Calculated properties

We ran HSE12 on InGa4N3As2 (R3m) and found that its volume per atom is 16.3 Å³ per atom.
We ran r2SCAN+D3(BJ) on mercury selenide (No. 62) and found that its unit-cell edge length a is 8.408 Å, its b-axis length is 4.162 Å, its c is 6.320 Å, its ρ is 8.395 g/cm3, its ⟨dNN⟩ is 2.567 Å and its minimum first-shell coordination distance d_min of Se is 2.567 Å. Measurements on HgSe (tiemannite, F-43m) find a density of 8.24 g/cm³ (calculated from X-ray cell).
When CaSc₂TiO₆ (No. 148) is calculated with DFT (PBEsol), the C33 is 137.6 GPa, the C44 is 39.69 GPa, the Poisson's ratio (Hill) is 0.258, the longitudinal wave speed cL in a polycrystal is 7.547 km/s, the vt (polycrystal) is 4.312 km/s and the elastic Debye temperature θD is 606.7 K.
We ran HSE03 on VAu₄ (No. 139) and found that its volume per atom is 16.6 Å³ per atom.